Q: What does WC give for a tungsten-on-tantalum substitution (site 3 of 3) in Nb5Ta3C6Si2 [P3m1] (x_W = 11.1%) (remark: doubtful)?
A: The electronic density of states near the Fermi level (within about 0.4 eV) is 0.400 states/eV per atom.

Task: estimate the r²SCAN+SOC result for InCuAuY(110) surface [F-43m] (film thickness 4.8 Å) (remark: doubtful: it includes the strain energy of another functional's geometry).
Answer: surface energy per unit area 1.13 J/m2

Task: estimate the r²SCAN result for CuPdSc [Cmcm].
Answer: average volume per atom 16.3 Å³ per atom

Q: What does v2-sregTM give for Al2MoTi3 [P-3m1]?
A: The calculated bandgap is 0.00 eV.

Task: estimate the GLLB-SC result for Cd2SiGeP4 [I-4].
Answer: harmonic mean of the directional hole effective masses 0.298 m0

Task: estimate the mBEEF result for P substituting for As (next to 6 Rh and 3 Sc) in ScRhAs [P31m] (1 in 9) (remark: doubtful: the cell isn't fully relaxed).
Answer: energy of substitution -0.18 eV

Q: What does optB86b-vdW give for a neutral Li interstitial in Al6N2P3As [Cm] (36-atom cell)?
A: The calculated largest Eg near the Fermi energy is 0.594 eV and the calculated gap between the highest occupied and lowest unoccupied levels is 0.000 eV.

Task: estimate the HSE result for a (10-11) film of LaZn2As2 (about 10 Å thick (on the ordered crystal's own axes), with Mg for the outermost Zn).
Answer: electronic density of states near the Fermi level (within about 0.2 eV) 0.359 states/eV per atom

Q: What does HSE give for an indium-on-gold substitution in Bi2Au2NaK3 [Pm] (1 of 8 replaced) (remark: doubtful)?
A: The calculated largest Eg near the Fermi energy is 0.316 eV.

Q: What does HSE give for a neutral silver-on-zirconium antisite defect (site 2 of 5) in Al3AgZr12 [P4/mmm] (vs. pure elements, 32 atoms/cell) (remark: doubtful: it includes the strain energy of another functional's geometry)?
A: The energy of formation is 0.35 eV.

Q: What does GGA-PBEsol give for ZnSr2NAs [P21/m]?
A: The average volume per atom is 22.0 Å³ per atom.

Task: estimate the PET-OMat-S (machine-learned potential) result for Ti2V2C3 [C2/m].
Answer: bulk modulus B0 204 GPa

Task: estimate the WC result for SnAg5(100) surface [Cmmm] (film thickness 8.4 Å).
Answer: electronic density of states near the Fermi level (within about 0.2 eV) 0.282 states/eV per atom

Q: What does HISS give for Ni3La3Ge2(001) surface [Cmcm] (film thickness 7.9 Å)?
A: The electronic density of states near the Fermi level (within about 0.2 eV) is 0.485 states/eV per atom.

Q: What does EAM (force field) give for MoTa7(11-20) surface [R-3m] (film thickness 9.2 Å)?
A: The surface energy per unit area is 2.03 J/m2.

Q: What does HISS give for the neutral strontium vacancy (16-fold site) in GaZnSr [Imm2] (24-site supercell)?
A: The electronic density of states near the Fermi level (within about 0.4 eV) is 0.297 states/eV per atom.

Q: What does r²SCAN give for CsAlTe2 [I4/mcm]?
A: The calculated Eg (direct) is 2.568 eV.

Task: estimate the HSE result for a neutral B vacancy in Al3B2As5 [Cm] (30-atom cell, from the pure elements) (remark: doubtful: it includes the strain energy of another functional's geometry).
Answer: energy of formation 2.35 eV

Task: estimate the r²SCAN+rVV10 result for BeSr3N2O(110) surface [P4/mmm] (film thickness 5.3 Å).
Answer: electron affinity (EA) 1.69 eV

Task: estimate the GGA-PBEsol result for Pd2PtIrGe4 [Pm].
Answer: isotropic aggregate VP 4.653 km/s, S-wave velocity of the polycrystalline material 2.368 km/s and θD^el 315.2 K

Q: What does r²SCAN give for Tl2Na3Br5(100) surface [C2/m] (film thickness 6.3 Å)?
A: The surface energy per unit area is 0.25 J/m2.

Task: estimate the optPBE-vdW result for LuCa2SbO6 [R-3] (remark: doubtful: it includes the strain energy of another functional's geometry).
Answer: formation energy -2.90 eV per atom

Q: What does GGA-PBEsol give for InHfSe2(11-20) surface [R3m] (film thickness 7.2 Å)?
A: The work function Φ is 4.20 eV.

Task: estimate the r²SCAN result for a sodium-on-indium substitution in beta-W-type InNb3 (1 of 8 replaced).
Answer: electronic density of states near the Fermi level (within about 0.4 eV) 1.226 states/eV per atom

Task: estimate the GGA-PBEsol result for the (110) surface of RuPt [P4/mmm] (9.5 Å film).
Answer: work function Φ 5.36 eV

Task: estimate the DFT-LDA result for Fe2YSiP [I4mm].
Answer: electronic density of states near the Fermi level (within about 0.4 eV) 0.642 states/eV per atom

Q: What does MACE-MPA-0 (machine-learned potential) give for NiMgP(100) surface [P4/nmm] (film thickness 11.3 Å)?
A: The surface energy per unit area is 0.95 J/m2.

Q: What does HSE give for AlMoO4 [Cmmm]?
A: The calculated bandgap is 0.00 eV.

Q: What does HSE12 give for PdPt2Ni2Ru [I-4m2]?
A: The calculated bandgap is 0.00 eV.

Task: estimate the HSE result for InCuHf2(100) surface [I4/mmm] (film thickness 6.6 Å).
Answer: work function Φ 4.14 eV

Q: What does r²SCAN give for NiBaF4(010) surface [Cmc21] (film thickness 14.4 Å)?
A: The magnetic moment per atom is 0.33 μB per atom.

Q: What does HSE give for a selenium-on-oxygen substitution (4-fold site) in Pb3O4 [Pbam] (1 of 16 replaced)?
A: The energy of substitution is 1.79 eV.